With DFT (r2SCAN), we obtain for kesterite-type CZTSe an enthalpy of formation of -0.47 eV per atom. When Cu2ZnSnSe4 (I-4) is measured, the formation enthalpy is -391.91 kJ/mol (298 K, calorimetry from elements).

With r2SCAN+rVV10, we obtain for orthorhombic HgZn₂Te₂Se [Cmc2₁] an enthalpy of formation of -0.46 eV per atom.